DFT results

r²SCAN+rVV10 run on tetragonal TeO2(100) covered by rhombohedral HgIn(01-12) finished: shortest distance across = 2.15 Å, interface dipole = -0.0685 eV